compound	symmetry	system	theory	remark	result
gaseous LaH(OEt)2⁺	-	doublet, rearranged, cation of: diethoxohydridolanthanum	ωB97X-D3(BJ)	-	distance between the closest pair of lanthanum and hydrogen atoms 3.197 Å; distance between the closest pair of lanthanum and oxygen atoms 2.076 Å
Cu(111) (clean surface)	-	Si atom (bonded to 3 H and N, and to 2 Cu of the surface) of intact adsorbed SiH3(NEt2), surface coverage 1.14 nm⁻²	RPBE ΔSCF on r2SCAN+rVV10 geometries	its lab check passed, but had no case like this	E_B(Si 2p3/2) (E_F = 0, calibrated to one experimental line) 100.59 eV
amorphous gallium zinc oxide with an atomic Ga:Zn ratio of 2:1	-	O atom (bonded to 3 Ga; 3.66 Å from the defect) at an O vacancy holding two H (charge +2; as one H on metal and a hydroxyl; the missing O was bonded to 2 Ga and 2 Zn; nearest metals Ga at 1.9 Å, Zn at 1.9 Å, Ga at 2.4 Å, Zn at 2.5 Å and Zn at 3.3 Å)	LAK on r2SCAN geometries	such values missed their lab check; a learned potential made the glass	C_Q(¹⁷O) 4.76 MHz
(2×1) Si₀.₅Ge₀.₅(100) with one hydrogen atom chemisorbed on each atom of the surface dimers	-	etch step (*Ge)(*Si)SiH2 → the surface without it + SiH2(g) (SiH2 leaving; once the site has reacted with 1 H2), at the Si that starts bonded to H at 1.49, H at 1.49, Si at 2.35 and Ge at 2.39 Å, whose 2.39 Å bond breaks, whose 2.35 Å bond breaks, 1.22 nm² cell	HSE06-D3(BJ)//r2SCAN+rVV10 with a ωB97M-V cluster correction	r2SCAN+rVV10 missed its lab check on barriers; no saddle was found; one random arrangement of the alloy	E_a 4.80 eV
bare TiO₂ rutile (110) surface	-	surface Ti atom (bonded to 5 O, and to N of the adsorbate; 1.0 Å below the adsorbate-free surface's top heavy atom) beside the adsorbed product of the step NH3 → NH2* + H* (NH3 dissociates at a bond to H), surface coverage 0.87 nm⁻²	HSE06 ΔSCF on r2SCAN+rVV10 geometries	its calibration, in a metal, may not carry over; the product may have lower forms; less sure, as electrons probably drifted into a level that the hole pulls down; less sure for a transition metal in a compound	Ti 2p3/2 BE (vs. E_vac of the adsorbate-free surface, one-point calibration to experiment) 464.06 eV
α-quartz SiO2(10-10) with 7.6 vicinal silanols per nm²	-	band of the Si-O stretch of OH bonded to Si (the lower in wavenumber of 2 such; 3 modes per cell) at the reacting site before the step O-H* + HfCl4 → O-HfCl3* + HCl, 1.3 nm² cell	PBEsol	not checked against measurements; rough, from few k-points	in-plane IR intensity per cell (x + y) 1000 km/mol
ordered In₀.₂₅Al₀.₇₅P	P-43m, #215	interstitial Pt atom, ordered alloy	r²SCAN	the spin is unsure; a lower state may be missing	number of singly occupied orbitals in the +2 charge state 0.0; number of singly occupied orbitals in the +1 charge state 1; number of singly occupied orbitals in the 0 charge state 0.0; local magnetic moment on the Pt atom in charge state +1, within its PAW sphere 0.21 Bohr magnetons
BN	F-43m	interstitial Be, in the lowest form on its migration path	PBEsol	not checked against measurements	relaxation volume (charge state +2, electron reservoir at the VBM) 6.8 Å^3; defect relaxation volume in charge state +2 at E_F = E_CBM 7.6 Å^3
tetragonal STO	I4/mcm, #140	Pt on the Ti site, net spin moment: 0 μB for charge 0, 1 μB for charge -1	DD-r2SCAN	depends on the cell's size; may include a distortion of the host itself; such values missed their lab check	vertical photoionization energy for electron emission from charge state -1 1.74 eV; E_em^vert (h⁺ capture, initial q = -1) 2.01 eV
monoclinic zirconium dioxide	-	Sc–Sc complex (Sc_Zr–Sc_Zr), charge 0, atom: O with 1 O at 1.48 Å and 2 Sc at 2.10 to 2.26 Å, 2.1 Å from the defect	HSE06 ΔSCF on r2SCAN geometries	such values missed their lab check	oxygen 1s core-electron binding energy minus its value at the same site in the defect-free lattice 2.41 eV; O 1s BE shift referenced to the mean over O sites in the pristine host 2.17 eV
polar orthorhombic (Pca21) HfO2 with La on 6.25% of the cation sites and P on 6.25% of the cation sites	-	stress-free, one quasi-random Hf28La2P2O64 cell	r2SCAN+rVV10	the polar phase is strongly distorted	average dynamical charge of La, Born (transverse) 4.30 e; average dynamical charge of Hf, Born (transverse) 5.17 e; average dynamical charge of P, Born (transverse) 3.97 e; average dynamical charge of O, Born (transverse) -2.52 e
amorphous indium gallium oxide with an atomic In:Ga ratio of 1:2	-	O atom (bonded to 1 In and 2 Ga; 2.32 Å from the defect) at interstitial H (charge -1; as a hydroxyl; nearest metals Ga at 2.5 Å, Ga at 2.6 Å, In at 2.9 Å, In at 3.1 Å and Ga at 3.3 Å)	r²SCAN	not checked against measurements; a learned potential made the glass; it may ionize in a larger cell; metals trap two of the electrons, and in HSE06 such forms are almost never as stable as charge +1; without the cell's charged background, about 0.2 eV higher per unit of positive charge; with the core hole its sign may differ	initial-state oxygen 1s core-electron binding energy minus its mean value in the film without defects -0.07 eV; initial-state ΔBE(O 1s) vs. the same atom without the defect 0.17 eV
As dangling bond (backed by two Ga and one Al) with Se in place of the As near the interface of Al2O3 on As-terminated GaAs(001)	-	within GaAs at 1.0 Å from interface 2, formed by Al₂O₃ and the lower GaAs(001) surface terminated by arsenic	r²SCAN	one site in one model; shallow levels aren't counted	stable charge from the valence band maximum to the conduction band minimum of GaAs 0.00 e
ordered AlSb₀.₇₅As₀.₂₅	P-43m, #215	interstitial W atom, chemically ordered alloy, elemental reservoirs (Δμ_i = 0 for all species)	HSE06	a lower state may be missing; a hybrid suits this metal reservoir poorly; not checked against measurements	energy of defect formation with the Fermi level at the gap centre 3.77 eV; favored charge state for the Fermi level at the gap center 1 e; ΔE_f(q = +2) with the Fermi energy at the VBM 2.73 eV; ΔE_f(q = +1) with the Fermi energy at the VBM 3.06 eV; ΔE_f(q = 0) with the Fermi energy at the VBM 3.83 eV
Rh(111) (clean)	-	band of the N-N stretch of NH2 bonded to N and Rh (mixed with the wag of NH2 bonded to N and Rh; one mode per cell) at the reacting site after the step N2H4 → NHNH2* + H* (N2H4 dissociates at a bond to H), 1.0 nm² per periodic cell	PBEsol	such values missed their lab check in r2SCAN+rVV10; the product may have lower forms	harmonic normal-mode frequency 913 1/cm
amorphous In-Ga oxide (In:Ga = 1:5)	-	O atom (of a hydroxyl; neighbours Ga at 1.95 Å (which has 4 O), Ga at 2.24 Å (5 O), In at 2.24 Å (6 O); H at 0.995 Å; 0.99 Å from the defect) at interstitial H (charge +1; as a hydroxyl; nearest metals Ga at 2.4 Å, Ga at 2.5 Å, Ga at 2.6 Å, In at 2.8 Å and Ga at 2.8 Å), 1 eV broadening, energy scale calibrated to ZnO's measured peak	LAK with a full core hole on r2SCAN geometries	such values missed their lab check; a learned potential made the glass	onset energy of the oxygen K-edge NEXAFS spectrum at the 0.25 Mb level 533.80 eV; O K-edge XAS centroid (528–548 eV) 539.89 eV; location of the 1st of 2 maxima in the O K-edge absorption cross-section 535.1 eV; absorption peak position E_peak at the O K edge (peak 2 of 2) 541.1 eV